Simulation summary

RPBE//r2SCAN+rVV10 predicts that the etch step (*O)SiF3 + CH2F2(g) → *OCH2F + SiF4(g) (CH2F2 breaking the last Si-O back bond; once the site has reacted with 2 HF) on amorphous SiO2 with a surface OH density of 4.1 nm⁻² (Si site, reactant r(Si-F) = 1.56, 1.57, 1.57 Å and r(Si-O) = 1.60 Å, rupture of the 1.60 Å bond, A_cell = 1.45 nm²) (remark: not checked against measurements; a better way to the gas may need less; one patch of a glass that a learned potential made; one site of one small amorphous model; the surface is metastable, as it has a lower form) has a desorption energy of the gas-phase product of -0.34 eV.

r2SCAN+rVV10 predicts that the reaction N-H* + Ta(NMe2)5 → N-Ta(NMe2)4* + HNMe2 (first ligand exchange) on (0001) surface of β-Si3N4 covered by 6.0 NH2 and 6.0 NH per nm² (surface cell area 1.50 nm²) (remark: not checked against measurements; includes a rearrangement after desorption) has a product desorption energy of -0.54 eV.

HSE06-D3(BJ)//r2SCAN+rVV10 predicts that the etch step *Ga + *AsH2 + HCl(g) → *Ga-Cl + AsH3(g) (HCl turning AsH2 into AsH3; once the site has reacted with 1 HCl) on GaAs(110), with one OH on each top Ga and one H on each top As (1.35 nm² cell) (remark: not checked against measurements; a better way to the gas may need less; a surface atom is also pulled from its site; the surface is metastable, as it has a lower form) has an E_des of the gaseous product of 0.26 eV.

HSE06-D3(BJ)//r2SCAN+rVV10 gives the etch step (*Ge)(*GeH)(*Si)Si(OH) + HF(g) + HF(g) → (*Ge)(*GeH)SiF(OH) + *SiH + HF(g) (HF breaking the Si-Si back bond, with a second HF as the proton's relay) on slab of Si0.5Ge0.5(100) with OH and H bonded to the Si and Ge atoms of each dimer, respectively, on alternating sides of the row (scission of the 2.36 Å bond at the Si center initially coordinated by one O (1.66 Å), one Si (2.36 Å) and two Ge (2.40, 2.47 Å), 1.22 nm² cell) (remark: not checked against measurements; a better way to the gas may need less; one random arrangement of the alloy) a desorption energy of the gas-phase product of 0.44 eV.

HSE06-D3(BJ)//r2SCAN+rVV10 gives the etch step *OH + *OH → *O + H2O(g) (H2O forming from OH and a neighbouring OH; once the site has reacted with 2 HF) on clean SrO-terminated (001) surface of tetragonal SrTiO3 (surface unit cell of 1.21 nm²) (remark: not checked against measurements; a better way to the gas may need less) an E_des of the gaseous product of 1.06 eV.

RPBE//r2SCAN+rVV10 gives the reaction O-H* + Ta(NMe2)5 → O-Ta(NMe2)4* + HNMe2 (first ligand exchange) on hydroxyl-terminated α-Al2O3(0001), 15.3 bridging OH per nm² (surface cell area 1.37 nm²) (remark: not checked against measurements; includes a rearrangement after desorption; other bonds change too) a product desorption energy of -1.51 eV.

HSE06-D3(BJ)//r2SCAN+rVV10 with a ωB97M-V cluster correction gives the etch step (*Si)3SiH + I(g) → (*Si)3Si• + HI(g) (I• taking H) on Si(111):H (1 H per top Si) (1.15 nm² supercell) (remark: not checked against measurements; the product is barely a minimum) a desorption energy of the gas-phase product of 0.26 eV.

RPBE//r2SCAN+rVV10 gives the etch step *Zr + *OH + HF(g) → *Zr-F + H2O(g) (HF turning OH into H2O) on hydroxylated monoclinic ZrO2(-111), with 2.3 terminal OH, 2.3 bridging OH and 2.3 H2O per nm² (1.33 nm² supercell) (remark: not checked against measurements; a better way to the gas may need less) a desorption energy of the gas-phase product of 0.42 eV.

r2SCAN+rVV10 gives the etch step *AlF + *N + HF(g) + H2O(g) → *AlF-F + *N-H + H2O(g) (HF splitting its H-F bond over AlF and N, with H2O as the proton's relay) on AlN(0001), with three F for every four top Al atoms (site with one N initially coordinated to four Al (1.91, 1.93, 1.94, 1.95 Å), 1.00 nm² surface cell) (remark: not checked against measurements; a better way to the gas may need less; other bonds change too; the polar slab has an unscreened field; the product isn't quite the equation's) a desorption energy of the gas-phase product of 2.60 eV.

r2SCAN+rVV10 gives the ligand transfer F* + SiCl2(CH3)2 → Cl* + SiFCl(CH3)2, which hands Cl to a top Ti atom (originally bonded to 4 O and 2 F) on fluorinated anatase TiO2 (101) slab with 10.3 F atoms per square nanometre (surface unit cell of 1.16 nm²) (remark: not checked against measurements; includes a rearrangement after desorption) an E_des of the gaseous product of -0.38 eV.

RPBE//r2SCAN+rVV10 predicts that the etch step *GaCl + *N + HF(g) + HF(g) → *GaCl-F + *N-H + HF(g) (HF splitting its H-F bond over GaCl and N, with a second HF as the proton's relay) on GaN(0001), with three Cl for every four top Ga atoms (initial first coordination shell of one N: four Ga neighbors at 1.93, 1.94, 1.95, 1.98 Å, in-plane cell area 1.05 nm²) (remark: not checked against measurements; a better way to the gas may need less; other bonds change too; the polar slab has an unscreened field; the product isn't quite the equation's) has an E_des of the gaseous product of -0.39 eV.

rev-vdW-DF2//r2SCAN+rVV10 predicts that the etch step *Au + *Br → AuBr(g) (the Au is an adatom, and takes Br from the terrace) on Au(111) with 0.9×10¹⁴ Br/cm² on its terrace (surface unit cell of 1.16 nm²) (remark: not checked against measurements) has an E_des of the gaseous product of 2.33 eV.

ωB97M-V//r2SCAN+rVV10 predicts that the reaction O-H* + Ti(OiPr)4 → O-Ti(OiPr)3* + iPrOH (first ligand exchange) on hydroxylated monoclinic HfO2(-111), with 2.3 terminal OH and 2.3 bridging OH per nm² (1.31 nm² cell) (remark: not checked against measurements; includes a rearrangement after desorption) has a product desorption energy of -0.27 eV.

rev-vdW-DF2//r2SCAN+rVV10 gives the etch step *NH2 + *NH → *N + NH3(g) (NH3 forming from NH2 and a neighbouring NH; once the site has reacted with 3 HCl) on bare TiN(100) surface (surface unit cell of 1.16 nm²) (remark: not checked against measurements; its electronic state is in doubt) an E_des of the gaseous product of 1.24 eV.

HSE06-D3(BJ)//r2SCAN+rVV10 predicts that the reaction Cl* + H* → HCl(g) (recombinative desorption) at neighbouring atoms of two dimers in one row (Si-Cl and Si-H) on Si(001)-2×1 with H background coverage around the reaction site and one P atom just beneath that site (surface cell area 2.36 nm²) (remark: not checked against measurements) has a product desorption energy of 0.18 eV.

RPBE//r2SCAN+rVV10 predicts that the etch step *MoCl2 + *Cl → MoCl3(g) (the Mo is an adatom, and takes Cl from the terrace) on Mo(110) with 5.4 Cl per nm² on its terrace (1.12 nm² cell) (remark: not checked against measurements; a structure isn't fully relaxed; the open-shell product is less sure) has an E_des of the gaseous product of 2.66 eV.

rev-vdW-DF2//r2SCAN+rVV10 predicts that the ligand transfer F* + SiCl(CH3)3 → Cl* + SiF(CH3)3, which hands Cl to a top La atom (originally bonded to 9 F) on LaF3(0001) (1.33 nm² cell) (remark: not checked against measurements; includes a rearrangement after desorption) has an E_des of the gaseous product of -0.38 eV.

RPBE//r2SCAN+rVV10 gives the etch step *Ir + *OH + HCl(g) → *Ir-Cl + H2O(g) (HCl turning OH into H2O; once the site has reacted with 1 HCl) on bare IrO2(110) surface (surface unit cell of 1.20 nm²) (remark: not checked against measurements; a better way to the gas may need less; its electronic state is in doubt) an E_des of the gaseous product of 1.53 eV.

r2SCAN+rVV10 predicts that the reaction NH3(g) + CH3* → NH2* + CH4(g) (exchange with a surface group; the molecule's H atom bonds to the surface group's C atom, and the rest of the molecule stays on the surface) at a surface Ga atom on Sc-substituted GaN(0001) (one Sc at the closest equivalent top-layer position with no bond to the reaction site, surface otherwise H-covered) (H coverage of 3/4 monolayer, adjacent Ga-H group, surface supercell of 1.05 nm²) (remark: not checked against measurements; includes a rearrangement after desorption; the surface rearranged as it relaxed) has a product desorption energy of -0.12 eV.

HSE06-D3(BJ)//r2SCAN+rVV10 predicts that the reaction Ga(C2H5)3(g) + H* → Ga(C2H5)2* + C2H6(g) (exchange with a surface group; the molecule's C atom bonds to the surface group's H atom, and the rest of the molecule stays on the surface) at a surface P atom on H-covered InP(001), 2×2 reconstructed (each dimer carrying one hydrogen atom, supercell area 1.39 nm²) (remark: not checked against measurements; includes a rearrangement after desorption) has a product desorption energy of -0.11 eV.

RPBE//r2SCAN+rVV10 predicts that the etch step *AlI + *I → AlI2(g) (the Al is an adatom, and takes I from the terrace) on Al(111) with 3.6×10¹⁴ I/cm² on its terrace (surface unit cell of 1.10 nm²) (remark: not checked against measurements; other bonds change too; the open-shell product is less sure) has an E_des of the gaseous product of 1.42 eV.

rev-vdW-DF2//r2SCAN+rVV10 gives the etch step *ReF2 + *F → ReF3(g) (the Re is an adatom, and takes F from the terrace) on Re(0001) with 3.8 F per nm² on its terrace (1.05 nm² cell) (remark: not checked against measurements; a structure isn't fully relaxed; the open-shell product is less sure) an E_des of the gaseous product of 4.78 eV.

RPBE//r2SCAN+rVV10 predicts that the etch step *OH + *OH → *O + H2O(g) (H2O forming from OH and a neighbouring OH; once the site has reacted with 2 HCl) on bare (100) surface of MgO (1.41 nm² supercell) (remark: not checked against measurements; includes a rearrangement after desorption) has a desorption energy of the gas-phase product of -0.41 eV.

ωB97M-V//r2SCAN+rVV10 gives the reaction O-H* + AlMe2Cl → O-AlMeCl* + CH4 (first ligand exchange) on amorphous Ta2O5 with 4.7 OH/nm² (surface cell area 1.27 nm²) (remark: not checked against measurements; includes a rearrangement after desorption; one patch of a glass that a learned potential made) a product desorption energy of -0.70 eV.